Calculated properties

crystal  case  method  remark  energy relative to AbbA BaaB stacking [meV per unit cell]  vdW gap d_vdW (atomic plane to atomic plane) [angstrom]  potential step (top vacuum minus bottom vacuum) [mV]
antiparallel bilayer of GaSe-type AlTe on InSe midway between AbbA BaaB and AbbA CbbC stacking  stacking listed bottom to top, anions in uppercase, layers strained to a common in-plane lattice constant  LDA  not checked against measurements  17.66  3.254  165.0